When Sr2FeAgO6 (R-3) is calculated with AM05, the density of states within about 0.2 eV of the Fermi level is 0.430 states/eV per atom, the spin polarisation near the Fermi level is -12.10 % and the largest spin moment on one atom is 2.451 μB. When HfNbN2 (P63/mmc) is calculated with optPBE-vdW (remark: doubtful), the density of states within about 0.2 eV of the Fermi level is 0.513 states/eV per atom. When hexagonal Hf1 Zr2 (No. 191) ((0001) plane strained biaxially by -1.5%) is calculated with HSE06, the density of states within about 0.2 eV of the Fermi level is 0.516 states/eV per atom, the mean Fermi velocity is 4.106 10⁵ m/s, the energy relative to the unstrained cell is 7.941 meV/atom and the mean in-plane stress, positive in tension is -3.847 GPa. We ran WC on Zr5Co (P4/mmm) (+3% shear strain between [100] and [001]) and found that its density of states within about 0.2 eV of the Fermi level is 1.095 states/eV per atom, its energy relative to the unstrained cell is 2.742 meV/atom and its shear stress is 1.437 GPa.